Calculated properties

- orthorhombic Zr3NiPt2Zn2Al (space group Amm2): r²SCAN density of states at the Fermi energy including spin-orbit interaction 0.58 per eV per atom, cohesive energy per atom with spin-orbit coupling (SOC) 5.07 eV atom⁻¹